compound; symmetry; theory; E_VBM − E_VBM(opposite spin) [eV]; absolute difference between majority- and minority-spin CBM energies [eV]
SrEuH2I2; P4mm, tetragonal; r2SCAN+rVV10; 2.33; 0.44